{"formula": "zinc-blende GaP", "sg": "F-43m", "case": "Hf on Ga's site, charge -1, spin 1, about C3v symmetry, nucleus: P with 4 Ga at 2.35 to 2.36 Å, 5.98 Å from the atom with the most spin, mean of 6 alike", "xc": "hybrid DFT (HSE06)", "remark": "the isotropic part lacks core polarization", "weakest principal phosphorus-31 hyperfine coupling [MHz]": 11.9, "intermediate-magnitude principal value of the ³¹P hyperfine tensor [MHz]": 12.5, "largest-magnitude eigenvalue of A(³¹P) [MHz]": 14.6}